formula & system & method & remark & E$_{B}$(Zn 2p3/2) (adsorbate-free surface E$_{vac}$ = 0, calibrated to one experimental line) [eV] \\
\hline
hydroxylated wurtzite ZnO(0001), with 5.6 bridging OH per nm² & surface Zn atom (bonded to 3 O, and to N of the adsorbate; 1.2 Å below the adsorbate-free surface's top heavy atom) beside intact adsorbed SiMe3(NMe2), coverage 0.92 per nm² & PBEsol ΔSCF on r2SCAN+rVV10 geometries & its lab check passed, but had no case like this; the slab has an unscreened polarization field; the slab's own field lowers the top's lines by roughly 0.2 eV against the substrate's; its calibration, in a metal, may not carry over; a bond of the surface opens & 1024.71 \\